Simulation summary

a-In–Ga–Zn–O with cation ratio In:Ga:Zn = 2:1:1, O atom (bonded to 1 In and 2 Ga at 1.83 to 2.07 Å), defect-free, melt-quenched sample 6 / r2SCAN meta-GGA (remark: such values missed their lab check; a learned potential made the glass) / C_Q(¹⁷O) 5.24 MHz / quadrupolar asymmetry 0.31
amorphous Ga2O3, O atom (bonded to 2 Ga at 1.79 Å), defect-free, quenched sample 2 / r2SCAN meta-GGA (remark: such values missed their lab check; a learned potential made the glass; the sign means little, as η is near 1) / C_Q(¹⁷O) 4.61 MHz / quadrupolar asymmetry 1
amorphous In-Ga-Zn oxide (In:Ga:Zn = 1:1:4), O atom (bonded to 1 Ga and 3 Zn; 3.27 Å from the defect) at an O vacancy (charge +2; the missing O was bonded to 1 In and 3 Zn; nearest metals Zn at 2.0 Å, Zn at 2.3 Å, In at 2.4 Å, Zn at 2.6 Å and Zn at 3.3 Å) / r2SCAN meta-GGA (remark: such values missed their lab check; a learned potential made the glass; the sign means little, as η is near 1) / C_Q(¹⁷O) -2.75 MHz / quadrupolar asymmetry 0.92
low-density non-crystalline InGaZnO4 (mass density 5.53 g/cm³), O atom (bonded to 2 In and 1 Zn; 3.53 Å from the defect) at an O vacancy (charge +2; the missing O was bonded to 2 In and 2 Ga; nearest metals In at 2.3 Å, Ga at 2.5 Å, In at 2.6 Å, Ga at 3.0 Å and Ga at 3.3 Å) / LAK on r2SCAN geometries (remark: such values missed their lab check; a learned potential made the glass) / C_Q(¹⁷O) 4.91 MHz
amorphous In-Ga-Zn oxide (In:Ga:Zn = 1:2:1), O atom (bonded to 1 In, 1 Ga and 1 Zn at 1.80 to 2.06 Å), defect-free, quenched sample 3 / HSE06 on r2SCAN geometries (remark: such values missed their lab check; a learned potential made the glass) / C_Q(¹⁷O) 5.44 MHz
amorphous Ga-Zn mixed oxide with a molar Ga-to-Zn ratio of 1:2, O atom (bonded to 1 Ga and 2 Zn; to 1 Ga and 3 Zn without the defect; 3.86 Å from the defect) at interstitial H (charge -1; as a hydroxyl; nearest metals Zn at 2.5 Å, Zn at 2.7 Å, Zn at 2.8 Å, Ga at 2.9 Å and Ga at 3.0 Å) / LAK on r2SCAN geometries (remark: such values missed their lab check; a learned potential made the glass; it may ionize in a larger cell; metals trap two of the electrons, and in HSE06 such forms are almost never as stable as charge +1) / C_Q(¹⁷O) 4.31 MHz
a-In–Ga–Zn–O with cation ratio In:Ga:Zn = 1:1:2, O atom (bonded to 1 In, 1 Ga and 1 Zn; 3.16 Å from the defect) at interstitial H (charge -1; as a hydroxyl; nearest metals In at 2.5 Å, In at 2.6 Å, In at 2.8 Å, Zn at 2.8 Å and Ga at 3.0 Å) / LAK on r2SCAN geometries (remark: such values missed their lab check; a learned potential made the glass; metals trap two of the electrons, and in HSE06 such forms are almost never as stable as charge +1; includes a lasting rearrangement of the glass) / C_Q(¹⁷O) 4.56 MHz
amorphous In-Ga-Zn oxide (In:Ga:Zn = 4:1:1), O atom (bonded to 1 In and 3 Zn; 2.74 Å from the defect) at an O vacancy (charge +2; the missing O was bonded to 1 In, 1 Ga and 2 Zn; nearest metals In at 2.3 Å, Zn at 2.4 Å, Zn at 2.5 Å, Ga at 3.1 Å and Zn at 3.2 Å) / LAK on r2SCAN geometries (remark: such values missed their lab check; a learned potential made the glass; includes a lasting rearrangement of the glass) / C_Q(¹⁷O) 2.15 MHz
a-In–Ga–Zn–O with cation ratio In:Ga:Zn = 2:2:1, O atom (bonded to 2 In, 1 Ga and 1 Zn at 1.85 to 2.17 Å), defect-free, melt-quenched sample 4 / LAK on r2SCAN geometries (remark: such values missed their lab check; a learned potential made the glass) / C_Q(¹⁷O) 1.72 MHz
a-In–Ga–Zn–O with cation ratio In:Ga:Zn = 2:3:1, O atom (bonded to 3 Ga; 3.09 Å from the defect) at interstitial H (charge -1; as H on metal; nearest metals Ga at 1.8 Å, In at 2.0 Å, Ga at 2.8 Å, Ga at 3.0 Å and Ga at 3.2 Å) / HSE06 on r2SCAN geometries (remark: such values missed their lab check; a learned potential made the glass; usually not the lowest form at this charge) / C_Q(¹⁷O) 5.60 MHz
amorphous In-Ga-Zn oxide (In:Ga:Zn = 5:1:6), O atom (bonded to 2 In and 1 Ga; 3.86 Å from the defect) at an O vacancy holding one H (charge -1; as H on metal; the missing O was bonded to 1 In, 1 Ga and 1 Zn; nearest metals Ga at 1.8 Å, Zn at 2.1 Å, In at 2.7 Å, In at 3.0 Å and Zn at 3.0 Å) / LAK on r2SCAN geometries (remark: such values missed their lab check; a learned potential made the glass; it may ionize in a larger cell; metals trap two of the electrons, and in HSE06 such forms are almost never as stable as charge +1; includes a lasting rearrangement of the glass) / C_Q(¹⁷O) 4.39 MHz
amorphous In-Ga-Zn oxide (In:Ga:Zn = 3:1:1), O atom (bonded to 1 In and 2 Ga; 2.50 Å from the defect) at an O vacancy holding two H (charge 0; as two H on metals; the missing O was bonded to 3 In and 1 Ga; nearest metals Ga at 1.8 Å, In at 2.3 Å, In at 2.7 Å, In at 2.7 Å and In at 3.4 Å) / HSE06 on r2SCAN geometries (remark: such values missed their lab check; a learned potential made the glass) / C_Q(¹⁷O) 5.58 MHz
a-In–Ga–Zn–O with cation ratio In:Ga:Zn = 5:1:3, O atom (of a hydroxyl; neighbours Zn at 2.04 Å (which has 4 O), In at 2.17 Å (5 O), In at 2.25 Å (6 O); H at 1.006 Å; 1.01 Å from the defect) at interstitial H (charge -1; as a hydroxyl; nearest metals Zn at 2.7 Å, In at 2.8 Å, In at 2.8 Å, In at 2.8 Å and Zn at 2.9 Å) / HSE06 on r2SCAN geometries (remark: such values missed their lab check; a learned potential made the glass; it may ionize in a larger cell; metals trap two of the electrons, and in HSE06 such forms are almost never as stable as charge +1; includes a lasting rearrangement of the glass) / C_Q(¹⁷O) -4.44 MHz / quadrupolar asymmetry 0.55
amorphous In-Ga oxide (In:Ga = 3:1), O atom (bonded to 1 In and 2 Ga at 1.84 to 2.16 Å), defect-free, quenched sample 2 / HSE06 on r2SCAN geometries (remark: such values missed their lab check; a learned potential made the glass) / C_Q(¹⁷O) 5.52 MHz
amorphous In-Zn mixed oxide with a molar In-to-Zn ratio of 1:3, O atom (bonded to 2 In and 2 Zn; 2.80 Å from the defect) at interstitial H (charge -1; as H on metal; nearest metals Zn at 1.7 Å, Zn at 1.7 Å, In at 2.6 Å, Zn at 2.8 Å and Zn at 3.0 Å) / HSE06 on r2SCAN geometries (remark: such values missed their lab check; a learned potential made the glass; usually not the lowest form at this charge; includes a lasting rearrangement of the glass; the sign means little, as η is near 1) / C_Q(¹⁷O) 1.77 MHz
a-In–Ga–Zn–O with cation ratio In:Ga:Zn = 2:1:3, O atom (bonded to 1 In, 1 Ga and 2 Zn; to 1 In, 1 Ga and 1 Zn without the defect; 2.15 Å from the defect) at an O vacancy (charge +2; the missing O was bonded to 1 In, 1 Ga and 2 Zn; nearest metals Zn at 1.8 Å, In at 2.1 Å, Zn at 2.5 Å, Ga at 2.7 Å and Zn at 3.1 Å) / r2SCAN meta-GGA (remark: such values missed their lab check; a learned potential made the glass; includes a lasting rearrangement of the glass) / C_Q(¹⁷O) 3.11 MHz / quadrupolar asymmetry 0.65
amorphous In-Ga-Zn oxide (In:Ga:Zn = 4:2:3), O atom (of a hydroxyl; neighbours Zn at 1.98 Å (which has 5 O), In at 2.23 Å (5 O), In at 2.38 Å (6 O); H at 0.973 Å; 0.97 Å from the defect) at interstitial H (charge -1; as a hydroxyl; nearest metals Zn at 2.4 Å, In at 2.6 Å, In at 2.6 Å, In at 3.0 Å and In at 3.0 Å) / HSE06 on r2SCAN geometries (remark: such values missed their lab check; a learned potential made the glass; it may ionize in a larger cell; metals trap two of the electrons, and in HSE06 such forms are almost never as stable as charge +1; includes a lasting rearrangement of the glass; the sign means little, as η is near 1) / C_Q(¹⁷O) -6.01 MHz / quadrupolar asymmetry 0.95
amorphous Ga-Zn oxide (Ga:Zn = 5:1), O atom (bonded to 3 Ga; 2.67 Å from the defect) at interstitial H (charge -1; as H on metal; nearest metals Ga at 1.6 Å, Ga at 2.4 Å, Ga at 2.9 Å, Ga at 3.0 Å and Zn at 3.1 Å) / HSE06 on r2SCAN geometries (remark: such values missed their lab check; a learned potential made the glass; usually not the lowest form at this charge) / C_Q(¹⁷O) 4.04 MHz
a-In–Ga–Zn–O with cation ratio In:Ga:Zn = 3:1:2, O atom (bonded to 1 In and 3 Zn; to 1 In and 4 Zn without the defect; 2.72 Å from the defect) at an O vacancy holding two H (charge 0; as two H on metals; the missing O was bonded to 2 In, 1 Ga and 1 Zn; nearest metals In at 2.1 Å, In at 2.1 Å, Ga at 2.3 Å, Zn at 2.8 Å and Ga at 3.3 Å) / LAK on r2SCAN geometries (remark: such values missed their lab check; a learned potential made the glass; includes a lasting rearrangement of the glass; the sign means little, as η is near 1) / C_Q(¹⁷O) 2.20 MHz
a-In–Ga–Zn–O with cation ratio In:Ga:Zn = 1:4:1, O atom (bonded to 1 In and 2 Ga; 2.76 Å from the defect) at an O vacancy holding one H (charge -1; as H on metal; the missing O was bonded to 3 Ga; nearest metals Ga at 1.8 Å, Ga at 2.2 Å, Ga at 2.4 Å, Ga at 2.8 Å and Zn at 3.2 Å) / HSE06 on r2SCAN geometries (remark: such values missed their lab check; a learned potential made the glass; it may ionize in a larger cell; metals trap two of the electrons, and in HSE06 such forms are almost never as stable as charge +1) / C_Q(¹⁷O) 5.92 MHz
amorphous In-Ga mixed oxide with a molar In-to-Ga ratio of 2:1, O atom (bonded to 2 In and 1 Ga; 3.58 Å from the defect) at an O vacancy holding one H (charge +1; as H on metal; the missing O was bonded to 1 In and 2 Ga; nearest metals Ga at 2.1 Å, Ga at 2.5 Å, In at 3.1 Å, Ga at 3.2 Å and Ga at 3.6 Å) / LAK on r2SCAN geometries (remark: such values missed their lab check; a learned potential made the glass) / C_Q(¹⁷O) 3.82 MHz
amorphous In-Ga-Zn oxide (In:Ga:Zn = 2:1:2), O atom (bonded to 3 In and 1 Zn; 3.76 Å from the defect) at interstitial H (charge +1; as a hydroxyl; nearest metals In at 2.6 Å, In at 2.7 Å, Zn at 2.7 Å, Zn at 2.8 Å and Zn at 3.0 Å) / HSE06 on r2SCAN geometries (remark: such values missed their lab check; a learned potential made the glass) / C_Q(¹⁷O) -1.68 MHz
amorphous In-Ga-Zn oxide (In:Ga:Zn = 1:3:6), O atom (of a hydroxyl; neighbours Zn at 2.03 Å (which has 4 O), Zn at 2.11 Å (5 O), In at 2.28 Å (5 O); H at 1.002 Å; 1.0 Å from the defect) at interstitial H (charge +1; as a hydroxyl; nearest metals Zn at 2.4 Å, Zn at 2.5 Å, Zn at 2.7 Å, Ga at 2.9 Å and In at 2.9 Å) / LAK on r2SCAN geometries (remark: such values missed their lab check; a learned potential made the glass) / C_Q(¹⁷O) -4.06 MHz / quadrupolar asymmetry 0.26
amorphous Ga-Zn mixed oxide with a molar Ga-to-Zn ratio of 1:1, O atom (bonded to 2 Ga and 1 Zn; 3.43 Å from the defect) at an O vacancy holding two H (charge +2; as one H on metal and a hydroxyl; the missing O was bonded to 2 Ga and 2 Zn; nearest metals Ga at 1.8 Å, Zn at 2.6 Å, Zn at 2.9 Å, Ga at 3.0 Å and Zn at 3.1 Å) / HSE06 on r2SCAN geometries (remark: such values missed their lab check; a learned potential made the glass) / C_Q(¹⁷O) 7.08 MHz
amorphous Ga-Zn mixed oxide with a molar Ga-to-Zn ratio of 1:5, O atom (bonded to 1 Ga and 3 Zn at 1.82 to 2.08 Å), defect-free, melt-quenched sample 2 / LAK on r2SCAN geometries (remark: such values missed their lab check; a learned potential made the glass) / C_Q(¹⁷O) -2.51 MHz
amorphous In-Ga mixed oxide with a molar In-to-Ga ratio of 1:1, O atom (bonded to 2 In and 2 Ga; 3.08 Å from the defect) at an O vacancy (charge +2; the missing O was bonded to 2 In and 1 Ga; nearest metals Ga at 2.5 Å, In at 2.5 Å, In at 2.6 Å, Ga at 2.7 Å and In at 3.4 Å) / LAK on r2SCAN geometries (remark: such values missed their lab check; a learned potential made the glass; the sign means little, as η is near 1) / C_Q(¹⁷O) 2.75 MHz
a-In–Ga–Zn–O with cation ratio In:Ga:Zn = 1:3:2, O atom (bonded to 2 Ga and 1 Zn at 1.85 to 1.93 Å), defect-free, melt-quenched sample 7 / r2SCAN with semicore states (remark: such values missed their lab check; a learned potential made the glass) / C_Q(¹⁷O) 5.46 MHz
amorphous In-Zn mixed oxide with a molar In-to-Zn ratio of 1:1, O atom (bonded to 1 In and 2 Zn; 2.26 Å from the defect) at interstitial H (charge -1; as a hydroxyl; nearest metals In at 2.6 Å, In at 2.7 Å, In at 2.7 Å, Zn at 2.9 Å and Zn at 3.1 Å) / LAK on r2SCAN geometries (remark: such values missed their lab check; a learned potential made the glass; metals trap two of the electrons, and in HSE06 such forms are almost never as stable as charge +1; includes a lasting rearrangement of the glass) / C_Q(¹⁷O) -2.95 MHz
amorphous In-Ga-Zn oxide (In:Ga:Zn = 10:1:1), O atom (bonded to 4 In; 2.60 Å from the defect) at interstitial H (charge +1; as a hydroxyl; nearest metals In at 2.7 Å, In at 2.7 Å, In at 2.8 Å, In at 2.8 Å and In at 2.9 Å) / r2SCAN meta-GGA (remark: such values missed their lab check; a learned potential made the glass) / C_Q(¹⁷O) -1.72 MHz / quadrupolar asymmetry 0.34